Computed values

- vacuum-separated HfO2 (100) slab containing 6 cation planes and constructed from the non-centrosymmetric orthorhombic structure (space group Pca2_1), top and bottom surfaces each with 2 adsorbed NH3 per 25 Å² cell, polar direction c: one-shot HSE06 on r2SCAN+rVV10 orbitals and geometries (remark: not checked against measurements) E(parent bulk) − E(monoclinic P21/c bulk) 71.9 meV per cation